DFT results

Calculations on Ga$_2$SnTi$_5$O$_2$ (Amm2) with r2SCAN yield a mean atomic volume of 14.9 Å^3/atom.
With PET-OMAD-S (machine-learned potential), we obtain for Sn$_2$Cu$_2$AgAu$_2$ (C2/m) a mean atomic volume of 17.7 Å^3/atom.
With PBEsol, we obtain for CdCu$_4$Hf (F$\bar{4}$3m) a mean atomic volume of 13.9 Å^3/atom.
Calculations on FeCo6Ga3 (P21/m) (-1.5% uniaxial strain along [100]) with PBEsol yield a mean atomic volume of 11.2 Å^3/atom.
With r2SCAN, we obtain for InPS2Se2 (P1) a mean atomic volume of 27.0 Å^3/atom.
Calculations on RuMoGe (P$\bar{6}$m2) with PBEsol yield a mean atomic volume of 14.3 Å^3/atom.
With PBEsol, we obtain for RhBaO$_6$I (P312) (under 5 GPa pressure) (remark: doubtful: two programs disagree under PBEsol) a mean atomic volume of 14.8 Å^3/atom.
With PET-OMAD-S (machine-learned potential), we obtain for ordered Cd$_{0.6}$Zn$_{0.4}$S$_{0.2}$Te$_{0.8}$ (Cm) a mean atomic volume of 29.5 Å^3/atom.